Calculated properties

At the r2SCAN meta-GGA level, interstitial carbon diffusion in TaN [P-62m, no. 189] (resting state: C_N + kicked-out N) (remark: not checked against measurements; the lowest interstitial has a host atom off its site, which may take a high barrier to reach; in the undisturbed crystal it would dissolve less, bind to vacancies much more strongly and perhaps move faster; a lower path may have been missed; reaching this path from the most stable site may cost more) shows a migration barrier for diffusion along [001] (without zero-point energy) of 4.81 eV and a migration barrier for diffusion along [001] (with zero-point energy) of 4.81 eV.
According to r2SCAN meta-GGA, vacancy-mediated osmium diffusion in MoC [P-6m2, no. 187] (on the Mo sublattice, in a pair with one Mo vacancy) (remark: this method missed its lab check) has an activation energy of diffusion at a fixed vacancy concentration of 3.09 eV.
At the RPBE ΔSCF on r²SCAN+rVV10 geometries level, a surface Mo atom (bonded to 10 Mo, and to N of the adsorbate; 0.2 Å above the adsorbate-free surface's top heavy atom; one of 3 alike) beside intact adsorbed W(NtBu)2(NMe2)2 on bare Mo(110) slab (surface concentration Γ = 0.65 nm⁻²) (remark: its lab check passed, but had no case like this; partly dissociated, with a bond stretched by over 18%; at best metastable, as a reacted form is lower) shows a core-level Mo 3d5/2 binding energy (from the Fermi level, calibrated to one measured line) of 227.84 eV and a core-level Mo 3d5/2 binding-energy shift (relative to the substrate's own line) of -0.05 eV.
According to rev-vdW-DF2, an ordered monolayer of the alkyne C6H10 (R-C≡CH → RCC* + ½ H2, R = butyl) on clean RuAl(110) surface (packing density 5.32 molecules/nm², 2 per supercell) (remark: this kind of calculation missed its lab check; r2SCAN+rVV10's magnetism here may be an artefact; such changes were mostly too negative) has a change in work function on coating of -1.31 eV.
According to r2SCAN meta-GGA, a Ga atom (bonded to 4 O; 3.70 Å from the defect) at an O vacancy (charge 0; the missing O was bonded to 3 Ga; nearest metals Ga at 1.4 Å, Ga at 1.9 Å, Ga at 2.3 Å, In at 3.4 Å and Ga at 3.7 Å) in In-Ga-O in the amorphous phase (In:Ga at. ratio 1:1) (remark: such values missed their lab check; a learned potential made the glass) has a quadrupole coupling C_Q of ⁷¹Ga of 13.6 MHz and a field-gradient asymmetry η of 0.72.
At the r²SCAN+rVV10 level, I/Rh(111) with 8.0 I atoms nm⁻² adsorbed on the originally clean surface (0.75 nm² supercell) (remark: from a provisional projection; r2SCAN+rVV10's magnetism here may be an artefact) shows a mean ICOHP of the intact back bonds to Rh before the modification (surface Rh bonded to 1 I of the added atoms) of -1.27 eV and a mean ICOHP of the intact back bonds to Rh after the modification (surface Rh bonded to 1 I of the added atoms) of -1.23 eV.
According to r2SCAN meta-GGA, the (Ca_Al–v_O) defect complex in α-Al2O3 (net charge -1 e) (remark: such values missed their lab check) has an initial-state O 1s binding-energy shift from the perfect crystal (one atom 3.1 Å from the defect's centre, the lower in value of 2 sorts there) of -1.05 eV, an initial-state O 1s binding-energy shift from the perfect crystal (one atom 3.1 Å from the defect's centre, the higher in value of 2 sorts there) of -0.24 eV, an initial-state O 1s binding-energy shift from the perfect crystal (one atom 3.3 Å from the defect's centre, the lower in value of 2 sorts there) of -0.39 eV, an initial-state O 1s binding-energy shift from the perfect crystal (one atom 3.3 Å from the defect's centre, the higher in value of 2 sorts there) of -0.31 eV and an initial-state O 1s binding-energy shift from the perfect crystal (one atom 4.9 Å from the defect's centre) of -0.63 eV.
According to r²SCAN + Landauer transport, F at the Σ7 (321)[-111] symmetric tilt grain boundary in fcc Cu (substituting for Cu, 1.05 solute atoms per nm²) (remark: this method missed its lab check on pure metals' clean boundaries; may not be converged) has a specific resistance added to the clean boundary's of 0.087 fΩ m², a specific resistance of 0.243 fΩ m², a mean electron reflection probability of 21.8 % and a Landauer conductance per area of 0.8951 ×10¹⁵ S/m².
At the HSE06 hybrid DFT level, the (Be_Si–Be_Si) defect complex in 4H-SiC [P6_3mc, no. 186] (charge-state-specific ground-state geometry) (remark: not checked against measurements) shows a change in formation energy at a hydrostatic volume change of -1.5% (charge -1, Fermi level at the valence band top) of -12 meV, a change in formation energy at a hydrostatic volume change of +1.5% (charge -1, Fermi level at the valence band top) of -2 meV, a change in formation energy at -2% biaxial strain in the (001) plane (charge -1, Fermi level at the valence band top) of -301 meV, a change in formation energy at +2% biaxial strain in the (001) plane (charge -1, Fermi level at the valence band top) of -122 meV, a change in formation energy at -1% strain under uniaxial stress along [100] in the most favourable orientation (charge -1, Fermi level at the valence band top) of -129 meV and a change in formation energy at +1% strain under uniaxial stress along [100] in the most favourable orientation (charge -1, Fermi level at the valence band top) of -53 meV.
According to transition-state theory on r²SCAN+rVV10 with PBEsol's prefactor, a single W adatom at a close-packed step of Nb(110) (remark: this method missed its lab check on barriers; the adatom is metastable, as it's lower once it enters or rearranges the surface; the slab's magnetism may be an artefact) has a rate per path of hopping along the step's foot (25 °C) of 9400 s⁻¹, a rate per path of hopping along the step's foot (100 °C) of 430000 s⁻¹, a rate per path of hopping along the step's foot (250 °C) of 3.3e+07 s⁻¹ and a rate per path of hopping along the step's foot (400 °C) of 3.6e+08 s⁻¹.
At the HSE06 hybrid DFT level, Ni_Si in Si2N2O [Cmc2_1, no. 36] (charge -1, spin 3/2, about C1 symmetry, nucleus: O with 1 Si at 1.59 Å and 1 Ni at 1.78 Å, 1.78 Å from the atom with the most spin) shows an isotropic ¹⁷O hyperfine coupling a of -25.8 MHz, an axial ¹⁷O hyperfine coupling b (A∥ = a + 2b) of -5.12 MHz, a quadrupole coupling eQVzz/h of ¹⁷O of -3.76 MHz, a field-gradient asymmetry η of 0.32, a net spin on the atom (in its Voronoi cell) of 0.193 electrons and a net s spin on the atom (in its PAW sphere) of 0.010 electrons.
According to r²SCAN+rVV10, the reaction P-O + CH3OH → P-OCH3 + H-O of one molecule with one P-O bond in PSG with a 1:8 P:Si atomic ratio (modeled as Si32P4O74) (post-reaction structure for one representative 1.56 Å bond, target P linked to 4 O, leaving-group O linked to 1 P and 1 Si at 124° to that bond) (remark: the glass is a bond-switching model; the search may have missed a lower form) has a Bader charge of the attacked P of 3.77 e, a Bader charge of the leaving O of -1.54 e, a Bader charge of the molecule's O of -1.36 e and a Bader charge of the transferred H of 0.70 e.